First-principles data

Crystal  Case  Theory  Remark  Result
ruthenium at a Σ3 (112)[1-10] symmetrical tilt grain boundary in face-centered cubic rhodium  substituting for Rh, 1.41 solute atoms per nm²  PBEsol + Landauer transport  the same calculation in r2SCAN missed its lab check on pure metals' clean boundaries; the solute hardly binds there; the solute's site lies off the boundary plane; may not be converged  RA_doped − RA_clean 0.012 fΩ m²; specific resistance (resistance × area) 0.397 fΩ m²; average reflection probability R 47.7 %; area-normalized Landauer conductance 1.200 ×10¹⁵ S/m²
NH2/NH-terminated β-Si3N4(0001) (6.0 NH2 nm⁻², 6.0 NH nm⁻²)  reaction Cr(CO)6 → Cr(CO)5* + CO (neutral ligand's displacement), 1.50 nm² cell  transition-state theory on ωB97M-V//r²SCAN+rVV10  not checked against measurements  common logarithm of the barrier-crossing frequency per free site, in s⁻¹, from the gas at 1 Torr and 100 °C -13.2; common logarithm of the barrier-crossing frequency per free site, in s⁻¹, from the gas at 1 Torr and 200 °C -10.1; common logarithm of the barrier-crossing frequency per free site, in s⁻¹, from the gas at 1 Torr and 300 °C -8.0; common logarithm of the barrier-crossing frequency per free site, in s⁻¹, from the gas at 1 Torr and 400 °C -6.5; log10 of the rate coefficient in s⁻¹ for crossing the barrier out of the adsorbed state at 100 °C -7.1; log10 of the rate coefficient in s⁻¹ for crossing the barrier out of the adsorbed state at 200 °C -2.9
single Co adatom on the Ru(0001) surface alloy with 25 at.% Bi in the outermost layer  -  DFT-PBEsol  the same calculation in r2SCAN+rVV10 missed its lab check on metal adatoms; the clean slab's structure differs between functionals; the added element's arrangement is assumed; one such structure, met by chance  E_ad from the free atom, after surface incorporation or rearrangement -6.758 eV
H/Mo(110) at a coverage of 1.2 atoms/nm²  recoil ejection of MoH from the surface, kick along the outward normal to the group MoH as a whole with ligands that it shared with its neighbours, which has 10 Mo-Mo and 2 H-Mo bonds to the surface and whose Mo lies 1.11 Å below the highest atom, 0.84 nm² cell at 0 K  r²SCAN molecular dynamics  not checked against measurements  estimated kinetic energy remaining in the outward motion of Mo once free of the surface, given a recoil of 7.852 eV 0.17 eV; estimated kinetic energy remaining in the outward motion of Mo once free of the surface, given a recoil of 12.19 eV 4.53 eV